Computed values

formula & space group & system & method & remark & result \\
\hline
GaY2La & P4/mmm & - & WC & - & density of states within about 0.2 eV of the Fermi level 1.018 states/eV per atom; mean Fermi velocity 2.947 10⁵ m/s \\
L12 Rh3Nb & - & -3% biaxial strain in the (110) plane & r2SCAN+rVV10 & - & density of states within about 0.2 eV of the Fermi level 0.509 states/eV per atom; mean Fermi velocity 5.651 10⁵ m/s \\
RhTa5 & P4/mmm & +2% biaxial strain in the (001) plane & SCAN+rVV10 & - & density of states within about 0.2 eV of the Fermi level 0.736 states/eV per atom; energy relative to the unstrained cell 12.51 meV/atom; mean in-plane stress, positive in tension 6.059 GPa \\
Mn6N & P-31m & +1.6% biaxial strain in the (0001) plane & DFT-LDA & - & density of states within about 0.2 eV of the Fermi level 1.059 states/eV per atom; energy relative to the unstrained cell 7.897 meV/atom; mean in-plane stress, positive in tension 8.031 GPa \\
InSi5 & P4/mmm & - & optB88-vdW & - & density of states within about 0.2 eV of the Fermi level 0.453 states/eV per atom \\
Ga4HgP4Te & R3m & -2.4% biaxial strain in the (0001) plane & r2SCAN+rVV10 & - & density of states within about 0.2 eV of the Fermi level 0.111 states/eV per atom; energy relative to the unstrained cell 13.18 meV/atom; mean in-plane stress, positive in tension -3.958 GPa \\
YMg6Ca & P-6m2 & - & r2SCAN-L & - & density of states within about 0.2 eV of the Fermi level 0.732 states/eV per atom \\
Hg4S3Se & I4/mmm & - & mBEEF & - & density of states within about 0.2 eV of the Fermi level 0.450 states/eV per atom \\
Rh6WV & P4/mmm & - & GGA-PBEsol & - & density of states within about 0.2 eV of the Fermi level 0.669 states/eV per atom; shear modulus (Hill average) 180.6 GPa; Young's modulus (Hill average) 452.0 GPa; elastic constant C11 572.8 GPa; elastic constant C12 128.1 GPa; elastic constant C13 211.7 GPa \\
CuY4La & P4/mmm & on the lattice of LaY4Ag & HSE06 hybrid DFT & - & density of states within about 0.2 eV of the Fermi level 1.225 states/eV per atom \\
RuNiLaSi2 & I-4m2 & - & HSE06 hybrid DFT & - & density of states within about 0.2 eV of the Fermi level 0.292 states/eV per atom; shear modulus (Hill average) 90.78 GPa; Young's modulus (Hill average) 221.2 GPa; elastic constant C11 266.3 GPa; elastic constant C12 98.85 GPa; elastic constant C13 86.35 GPa \\
NbTaCo & Imma & - & r2SCAN+rVV10 & doubtful: a missing or small moment may come from starting with too little spin, or none & density of states within about 0.2 eV of the Fermi level 1.126 states/eV per atom \\
YRu2Ge2 & I4/mmm & - & HSE06 hybrid DFT & - & density of states within about 0.2 eV of the Fermi level 0.346 states/eV per atom \\
Co4Mn3Ge2 & P-3m1 & - & HISS & - & density of states within about 0.2 eV of the Fermi level 0.152 states/eV per atom; spin polarisation near the Fermi level 22.07 %; largest spin moment on one atom 4.196 μB \\
AlAgTi & P6_3/mmc & - & DFT-LDA & - & density of states within about 0.2 eV of the Fermi level 0.970 states/eV per atom \\
LaMn2Ga2 & I4/mmm & - & WC & not the ground state & density of states within about 0.2 eV of the Fermi level 1.045 states/eV per atom; spin polarisation near the Fermi level -15.59 %; largest spin moment on one atom 3.238 μB \\